{"compound": "tetragonal AlCuTe2", "space_group": "I-42d", "system": "(110) face", "method": "the study of adsorption in HSE06 (starting from r2SCAN's structures)", "adsorption energy E_ads of H at the HSE06 level [eV]": 0.63, "adsorption energy E_ads of CO calculated with the HSE06 hybrid functional [eV]": -0.49, "ΔE_ads(H) − ΔE_ads(CO) (HSE06) [eV]": 1.13}